Calculated properties

Within SevenNet-0+D3(BJ) (machine-learned potential), In2SnI6 (space group R3) is found to have an elastic modulus C44 of 4.45 GPa and a Poisson's ratio (Hill) of 0.356.
Fe2NiAlC (space group P4/mmm) was studied in PET-OMat-S (machine-learned potential), where its elastic modulus C44 equals 65.45 GPa, its Poisson's ratio (Hill) equals 0.290, its longitudinal acoustic velocity (polycrystalline average) equals 7.057 km/s, its aggregate shear-wave velocity V_S equals 3.836 km/s and its Debye characteristic temperature from elastic data equals 580.9 K.